With r²SCAN shifted to the HSE06 gap+SOC, we obtain for PbGaCl3 (space group C2/m) a long-wavelength index of refraction of 2.11, an ε_inf of 4.47, a real refractive index (589 nm) of 2.22, a long-wavelength birefringence of 0.039, a birefringence value (Δn) at λ = 589 nm of 0.057 and a ν_d of 14. With r²SCAN+rVV10 shifted to the HSE06 gap, we obtain for C13H15Cl2NO (space group P21) a long-wavelength index of refraction of 1.71, an ε_inf of 2.92, a real refractive index (589 nm) of 1.74, a long-wavelength birefringence of 0.073, a birefringence value (Δn) at λ = 589 nm of 0.082 and a ν_d of 35. Calculations on RbCeNiSe3 (space group Cmcm) with r²SCAN+rVV10 shifted to the HSE06 gap yield a long-wavelength index of refraction of 2.92, an ε_inf of 8.55, a real refractive index (589 nm) of 2.64, a long-wavelength birefringence of 0.861, a birefringence value (Δn) at λ = 589 nm of 0.331 and an E_onset (direct absorption, α = 1/μm) of 1.18 eV. Calculations on NaBe2In3F8 (space group P-3m1, #164) with r²SCAN shifted to the HSE06 gap yield a long-wavelength index of refraction of 1.81, an ε_inf of 3.28, a real refractive index (589 nm) of 1.88, a long-wavelength birefringence of 0.020, a birefringence value (Δn) at λ = 589 nm of 0.026 and a ν_d of 16. Calculations on KCuPu2Cl8 (space group P-1, #2) with r²SCAN+rVV10 shifted to the HSE06 gap yield a long-wavelength index of refraction of 1.81, an ε_inf of 3.26, a real refractive index (589 nm) of 1.85, a long-wavelength birefringence of 0.058, a birefringence value (Δn) at λ = 589 nm of 0.073 and a ν_d of 17. With r²SCAN shifted to the HSE06 gap, we obtain for Ba2CaUO6 (space group P21/c, #14) a long-wavelength index of refraction of 1.95, an ε_inf of 3.80, a real refractive index (589 nm) of 1.99, a long-wavelength birefringence of 0.016, a birefringence value (Δn) at λ = 589 nm of 0.017 and a ν_d of 36. Calculations on Li2MgZnF6 (space group R3, #146) with r²SCAN shifted to the HSE06 gap yield a long-wavelength index of refraction of 1.41, an ε_inf of 2.00, a real refractive index (589 nm) of 1.42, a long-wavelength birefringence of 0.003, a birefringence value (Δn) at λ = 589 nm of 0.003 and a ν_d of 120. Calculations on ZrSnF6 (space group Fm-3m, #225) with r²SCAN shifted to the HSE06 gap yield a long-wavelength index of refraction of 1.51, an ε_inf of 2.29, a real refractive index (589 nm) of 1.53, a ν_d of 34, an E_onset (direct absorption, α = 1/μm) of 5.59 eV and a calculated optical absorption onset relative to E_g of 0.02 eV.